DFT results

Formula & Space group & Functional & Density of states within about 0.2 eV of the Fermi level [states/eV per atom] \\
\hline
La5SiTe4 & I4/m & TM & 0.567 \\